Calculations on Mo5 Nb2 V1 (I4/mmm, tetragonal) with PBEsol yield a bulk modulus of 248 GPa. Calculations on Ge1 Ni1 Ti1 (P4/nmm, tetragonal) with r²SCAN yield a density ρ of 7.123 g/cm3, a mean NN distance of 2.488 Å, a unit-cell edge length a of 3.664 Å, a length of lattice vector c of 6.222 Å and a mean distance d_avg of the 9 nearest atoms from the Ti site of 2.670 Å. Experiment gives Ge1 Ni1 Ti1 (NiTiSi type, Pnma) a density of 7.11 g/cm³ (293 K, X-ray density, X-ray diffraction).